Computed values

According to r²SCAN, the (110) surface of tetragonal WTa (space group P4/nmm) has a workfunction of 4.8 eV.